[PET-MAD-S 1.6 (machine-learned potential)] tetragonal TiRu2P2 (space group I4/mmm, no. 139): shear modulus (Hill average) = 92.38 GPa, Young's modulus (Hill average) = 239.8 GPa, elastic constant C11 = 335.1 GPa, elastic constant C12 = 129.5 GPa, elastic constant C13 = 113.4 GPa, elastic constant C33 = 400.9 GPa
[MACE-MPA-0 (machine-learned potential)] tetragonal Ag3GeS4 (space group I-42m, no. 121): shear modulus (Hill average) = 12.43 GPa, Young's modulus (Hill average) = 34.33 GPa, elastic constant C11 = 56.20 GPa, elastic constant C12 = 45.64 GPa, elastic constant C13 = 42.97 GPa, elastic constant C33 = 56.83 GPa
[PET-OMAD-S (machine-learned potential)] rhombohedral ZnLaAg2 (space group R-3m, no. 166): shear modulus (Hill average) = 19.05 GPa, Young's modulus (Hill average) = 51.94 GPa, elastic constant C11 = 103.9 GPa, elastic constant C12 = 59.42 GPa, elastic constant C13 = 39.86 GPa, elastic constant C33 = 90.63 GPa
[PET-OMat-S (machine-learned potential)] tetragonal LaIn2HgSi (space group I4mm, no. 107): shear modulus (Hill average) = 10.63 GPa, Young's modulus (Hill average) = 29.78 GPa, elastic constant C11 = 71.41 GPa, elastic constant C12 = 47.47 GPa, elastic constant C13 = 36.26 GPa, elastic constant C33 = 68.34 GPa
[PET-OMAD-S (machine-learned potential)] tetragonal CsLiTe (space group P4/nmm, no. 129): shear modulus (Hill average) = 7.90 GPa, Young's modulus (Hill average) = 20.36 GPa, elastic constant C11 = 32.07 GPa, elastic constant C12 = 7.31 GPa, elastic constant C13 = 10.31 GPa, elastic constant C33 = 24.59 GPa
[PET-OMat-S (machine-learned potential)] tetragonal SrIn2Se4 (space group I422, no. 97): shear modulus (Hill average) = 14.60 GPa, Young's modulus (Hill average) = 36.95 GPa, elastic constant C11 = 38.28 GPa, elastic constant C12 = 18.35 GPa, elastic constant C13 = 13.74 GPa, elastic constant C33 = 75.15 GPa
[SevenNet-l3i5 (machine-learned potential)] trigonal GaSnIO6 (space group P312, no. 149): shear modulus (Hill average) = 36.38 GPa, Young's modulus (Hill average) = 94.93 GPa, elastic constant C11 = 177.5 GPa, elastic constant C12 = 87.52 GPa, elastic constant C13 = 45.86 GPa, elastic constant C33 = 86.00 GPa
[SevenNet-l3i5 (machine-learned potential)] tetragonal CaBeZn2O4 (space group I-42m, no. 121): shear modulus (Hill average) = 34.18 GPa, Young's modulus (Hill average) = 91.36 GPa, elastic constant C11 = 244.2 GPa, elastic constant C12 = 102.7 GPa, elastic constant C13 = 110.6 GPa, elastic constant C33 = 80.03 GPa
[PET-OMat-S (machine-learned potential)] orthorhombic TaTi3C4 (space group Cmmm, no. 65): shear modulus (Hill average) = 179.8 GPa, Young's modulus (Hill average) = 440.0 GPa, Poisson's ratio (Hill average) = 0.224, longitudinal speed of sound in a polycrystal = 8.269 km/s, transverse speed of sound in a polycrystal = 4.934 km/s, elastic Debye temperature = 743.2 K
[PET-OMAD-S (machine-learned potential)] ZrPdSi (space group Pnma): shear modulus (Hill average) = 86.40 GPa, Young's modulus (Hill average) = 218.8 GPa, Poisson's ratio (Hill average) = 0.266, longitudinal speed of sound in a polycrystal = 5.903 km/s, transverse speed of sound in a polycrystal = 3.333 km/s, elastic Debye temperature = 437.4 K
[MACE-MPA-0 (machine-learned potential)] rhombohedral Cd2HgMg2S5 (space group R3m, no. 160): shear modulus (Hill average) = 15.27 GPa, Young's modulus (Hill average) = 41.66 GPa, elastic constant C11 = 74.50 GPa, elastic constant C12 = 46.04 GPa, elastic constant C13 = 34.28 GPa, elastic constant C33 = 83.30 GPa
[PET-OMat-S (machine-learned potential)] Zr3Rh6Fe2Co (space group C2/m) (remark: not the ground state): shear modulus (Hill average) = 61.47 GPa, Young's modulus (Hill average) = 160.1 GPa, Poisson's ratio (Hill average) = 0.302, longitudinal speed of sound in a polycrystal = 4.724 km/s, transverse speed of sound in a polycrystal = 2.515 km/s, elastic Debye temperature = 338.3 K
[MACE-MPA-0 (machine-learned potential)] cubic BTaO4 (space group F-43m, no. 216): shear modulus (Hill average) = 30.09 GPa, Young's modulus (Hill average) = 82.98 GPa, elastic constant C11 = 145.2 GPa, elastic constant C12 = 98.27 GPa, elastic constant C44 = 35.52 GPa, Poisson's ratio (Hill average) = 0.379
[MACE-MPA-0 (machine-learned potential)] tetragonal LiCo2GaO4 (space group I-42m, no. 121) (remark: not the ground state): shear modulus (Hill average) = 45.33 GPa, Young's modulus (Hill average) = 119.2 GPa, elastic constant C11 = 129.8 GPa, elastic constant C12 = 86.37 GPa, elastic constant C13 = 96.13 GPa, elastic constant C33 = 158.1 GPa
[PET-OMat-S+D3(BJ) (machine-learned potential)] tetragonal Cs2CdCl2Br2 (space group I4/mmm, no. 139): shear modulus (Hill average) = 6.18 GPa, Young's modulus (Hill average) = 16.63 GPa, elastic constant C11 = 34.31 GPa, elastic constant C12 = 10.36 GPa, elastic constant C13 = 10.01 GPa, elastic constant C33 = 32.78 GPa
[MACE-MPA-0 (machine-learned potential)] trigonal Be2HgZn3O6 (space group P3m1, no. 156): shear modulus (Hill average) = 21.52 GPa, Young's modulus (Hill average) = 61.13 GPa, elastic constant C11 = 138.4 GPa, elastic constant C12 = 117.2 GPa, elastic constant C13 = 91.15 GPa, elastic constant C33 = 314.2 GPa
[MACE-MPA-0 (machine-learned potential)] tetragonal In4AlAs5 (space group I-4, no. 82): shear modulus (Hill average) = 23.21 GPa, Young's modulus (Hill average) = 61.28 GPa, elastic constant C11 = 81.71 GPa, elastic constant C12 = 40.73 GPa, elastic constant C13 = 48.03 GPa, elastic constant C33 = 74.60 GPa
[PET-OMat-S (machine-learned potential)] monoclinic La4Pt (space group P2/m, no. 10): shear modulus (Hill average) = 11.18 GPa, Young's modulus (Hill average) = 29.63 GPa, Poisson's ratio (Hill average) = 0.325, longitudinal speed of sound in a polycrystal = 2.486 km/s, transverse speed of sound in a polycrystal = 1.265 km/s, elastic Debye temperature = 128.2 K
[PBEsol] monoclinic Mg2ZnAsClI2 (space group Pm, no. 6): shear modulus (Hill average) = 7.64 GPa, Young's modulus (Hill average) = 20.22 GPa, highest zone-centre vibration of the computed cell = 308.1 cm⁻¹, Poisson's ratio (Hill average) = 0.323, longitudinal speed of sound in a polycrystal = 2.826 km/s, transverse speed of sound in a polycrystal = 1.445 km/s
[PBEsol] monoclinic In2AlP2Sb (space group Cm, no. 8): shear modulus (Hill average) = 30.79 GPa, Young's modulus (Hill average) = 79.28 GPa, Poisson's ratio (Hill average) = 0.288, Vickers hardness (empirical estimate) = 4.649 GPa, longitudinal speed of sound in a polycrystal = 4.712 km/s
[PBEsol] tetragonal Cu2ZnSnSe2S2 (space group P-421m, no. 113), 2/2 SL: shear modulus (Hill average) = 27.64 GPa, Young's modulus (Hill average) = 73.55 GPa, Poisson's ratio (Hill average) = 0.330, longitudinal speed of sound in a polycrystal = 4.547 km/s, transverse speed of sound in a polycrystal = 2.289 km/s, elastic Debye temperature = 277.1 K
[rVV10] rhombohedral ZnSeSC2O6F6 (space group R3, no. 146): shear modulus (Hill average) = 10.84 GPa, Young's modulus (Hill average) = 27.07 GPa, highest zone-centre vibration of the computed cell = 1129 cm⁻¹, energy of mixing from ZnS2C2O6F6 and ZnSe2C2O6F6 in the R-3 structure = 1.313 meV/atom, Poisson's ratio (Hill average) = 0.248
[SevenNet-l3i5 (machine-learned potential)] hexagonal Lu2S (space group P63mc, no. 186): shear modulus (Hill average) = 33.22 GPa, Young's modulus (Hill average) = 85.72 GPa, elastic constant C11 = 106.5 GPa, elastic constant C12 = 38.36 GPa, elastic constant C13 = 55.40 GPa, elastic constant C33 = 103.2 GPa
[MACE-MPA-0 (machine-learned potential)] rhombohedral Cd2Mn5Te7 (space group R3m, no. 160) (remark: not the ground state): shear modulus (Hill average) = 12.77 GPa, Young's modulus (Hill average) = 34.60 GPa, elastic constant C11 = 62.52 GPa, elastic constant C12 = 32.51 GPa, elastic constant C13 = 26.86 GPa, elastic constant C33 = 60.01 GPa
[rigid-ion Morse (force field)] Zn4SiGeO8 (space group F-43m): shear modulus (Hill average) = 95.95 GPa, Young's modulus (Hill average) = 246.1 GPa, highest zone-centre vibration of the computed cell = 909.8 cm⁻¹, energy of mixing from Zn2GeO4 and Zn2SiO4 in the Fd-3m structure = 5.036 meV/atom, Poisson's ratio (Hill average) = 0.282, longitudinal speed of sound in a polycrystal = 7.277 km/s
[MACE-MPA-0 (machine-learned potential)] monoclinic CaMg3Se4 (space group Cm, no. 8): shear modulus (Hill average) = 11.56 GPa, Young's modulus (Hill average) = 31.80 GPa, highest zone-centre vibration of the computed cell = 272.3 cm⁻¹, Poisson's ratio (Hill average) = 0.375, longitudinal speed of sound in a polycrystal = 4.354 km/s, transverse speed of sound in a polycrystal = 1.946 km/s
[SevenNet-0+D3(BJ) (machine-learned potential)] trigonal BaRhPO6 (space group P312, no. 149): shear modulus (Hill average) = 35.20 GPa, Young's modulus (Hill average) = 94.80 GPa, elastic constant C11 = 179.4 GPa, elastic constant C12 = 108.8 GPa, elastic constant C13 = 61.72 GPa, elastic constant C33 = 132.2 GPa
[PET-OMat-S (machine-learned potential)] rhombohedral V5Mo2 (space group R-3m, no. 166): shear modulus (Hill average) = 29.52 GPa, Young's modulus (Hill average) = 84.25 GPa, elastic constant C11 = 231.5 GPa, elastic constant C12 = 164.6 GPa, elastic constant C13 = 180.2 GPa, elastic constant C33 = 224.6 GPa
[PET-OMAD-S (machine-learned potential)] delafossite AgAlO2 (space group R-3m), at 12 GPa: shear modulus (Hill average) = 60.47 GPa, Young's modulus (Hill average) = 166.2 GPa, elastic constant C11 = 377.4 GPa, elastic constant C12 = 120.0 GPa, elastic constant C13 = 105.1 GPa, elastic constant C33 = 606.1 GPa
[EAM (force field)] tetragonal Ti4MoCo3 (space group P4/mmm, no. 123): shear modulus (Hill average) = 47.60 GPa, Young's modulus (Hill average) = 127.9 GPa, elastic constant C11 = 162.6 GPa, elastic constant C12 = 122.0 GPa, elastic constant C13 = 123.4 GPa, elastic constant C33 = 157.9 GPa
[SevenNet-l3i5 (machine-learned potential)] HfRh2Ni (space group P4/mmm): shear modulus (Hill average) = 61.12 GPa, Young's modulus (Hill average) = 165.5 GPa, elastic constant C11 = 254.7 GPa, elastic constant C12 = 128.8 GPa, elastic constant C13 = 167.7 GPa, elastic constant C33 = 282.3 GPa
[GFN1-xTB (tight binding)] rhombohedral Ga3Al2PAs4 (space group R3m, no. 160): shear modulus (Hill average) = 30.95 GPa, Young's modulus (Hill average) = 79.73 GPa, elastic constant C11 = 110.4 GPa, elastic constant C12 = 42.45 GPa, elastic constant C13 = 35.68 GPa, elastic constant C33 = 116.4 GPa